Within B2GP-PLYP-D3(BJ)//ωB97X-D3(BJ), the gas-phase dissociative electron attachment e⁻ + AuMe(N2) → Au(N2)⁻ + CH3 (remark: not checked against measurements) is found to have a thermochemical reaction threshold ΔE(0 K) of 1.06 eV.
the gas-phase ion-pair formation e⁻ + Ru(acac)(CO) → Ru(acac)⁻ + CO⁺ + e⁻ (acac: acetylacetonato) was studied in r²SCAN-D4//ωB97X-D3(BJ) (remark: not checked against measurements), where its thermochemical reaction threshold ΔE(0 K) equals 15.93 eV.
the polar dissociation of an isolated SnH(NH2)2 molecule to Sn(NH2)2⁺ and H⁻ by electron impact was studied in B2GP-PLYP-D3(BJ)//ωB97X-D3(BJ) (remark: not checked against measurements), where its thermochemical reaction threshold ΔE(0 K) equals 8.85 eV.
Within B2GP-PLYP-D3(BJ)//ωB97X-D3(BJ), the gas-phase dissociative electron attachment e⁻ + BCl3(NHMe2) → BCl3⁻ + HNMe2 (remark: not checked against measurements) is found to have a thermochemical reaction threshold ΔE(0 K) of 0.90 eV.
the appearance of Cl⁺ from gaseous YCl3 under electron impact (co-products: YCl2 + 2 e⁻) was studied in PBE0-D3(BJ)//ωB97X-D3(BJ) (remark: not checked against measurements), where its thermochemical reaction threshold ΔE(0 K) equals 18.21 eV.
Within r²SCAN-D4//ωB97X-D3(BJ), the gas-phase dissociative ionization e⁻ + SiH2(NMe2) → SiH2⁺ + NMe2 + 2 e⁻ (remark: not checked against measurements) is found to have a thermochemical reaction threshold ΔE(0 K) of 11.97 eV.
Within ωB97M-V//ωB97X-D3(BJ), the NSi2H6⁻ + Si DEA channel of gaseous Si(NSi2H6) (remark: not checked against measurements) is found to have a thermochemical reaction threshold ΔE(0 K) of 1.56 eV.
Within r²SCAN-D4//ωB97X-D3(BJ), the gas-phase dissociative electron attachment e⁻ + NEt3 → NEt2 + C2H5⁻ (parent molecule: triethylamine) (remark: not checked against measurements) is found to have a thermochemical reaction threshold ΔE(0 K) of 3.14 eV.
Within B2GP-PLYP-D3(BJ)//ωB97X-D3(BJ), the gas-phase dissociative ionization e⁻ + W(NH2)3 → W(NH2)2 + NH2⁺ + 2 e⁻ (remark: not checked against measurements; a ground state's spin is unsure) is found to have a thermochemical reaction threshold ΔE(0 K) of 15.28 eV.
the gas-phase dissociative electron attachment e⁻ + MoMe(CO)2 → Mo(CO)2⁻ + CH3 was studied in CCSD(T)//ωB97X-D3(BJ) (remark: not checked against measurements; some of this molecule's thresholds have a large triples correction), where its thermochemical reaction threshold ΔE(0 K) equals 1.11 eV.
Within r²SCAN-D4//ωB97X-D3(BJ), the polar dissociation of an isolated PH2F molecule to PHF⁺ and H⁻ by electron impact (remark: not checked against measurements) is found to have a thermochemical reaction threshold ΔE(0 K) of 12.11 eV.
the electron-induced fragmentation of a free Ir(SiH3) molecule into a singly charged iridium cation, neutral SiH3 and 2 outgoing electrons was studied in ωB97M-V//ωB97X-D3(BJ) (remark: not checked against measurements; a ground state's spin is unsure), where its thermochemical reaction threshold ΔE(0 K) equals 11.90 eV.
Within r²SCAN-D4//ωB97X-D3(BJ), TaCl3⁺ formation from gas-phase TaCl4 (e⁻ + TaCl4 → TaCl3⁺ + Cl + 2e⁻) (remark: not checked against measurements) is found to have a thermochemical reaction threshold ΔE(0 K) of 11.92 eV.
the gas-phase dissociative electron attachment e⁻ + InCl(OtBu) → InCl + OtBu⁻ was studied in B2GP-PLYP-D3(BJ)//ωB97X-D3(BJ) (remark: not checked against measurements), where its thermochemical reaction threshold ΔE(0 K) equals -0.63 eV.
Within r²SCAN-D4//ωB97X-D3(BJ), the gas-phase dissociative ionization e⁻ + tBu-dad → (CH3)3CNCHCHNC(CH2)(CH3)2 + H⁺ + 2 e⁻ (parent molecule: 1,4-di-tert-butyl-1,4-diazabutadiene) is found to have a thermochemical reaction threshold ΔE(0 K) of 17.72 eV.
the gas-phase ion-pair formation e⁻ + TaO(NH2)3 → TaO(NH2)2⁺ + NH2⁻ + e⁻ was studied in CCSD(T)//ωB97X-D3(BJ) (remark: not checked against measurements), where its thermochemical reaction threshold ΔE(0 K) equals 10.79 eV.